Simulation summary

Hg4Te3S (P-4m2); r²SCAN+rVV10; density of states at the Fermi level 0.006 per eV per atom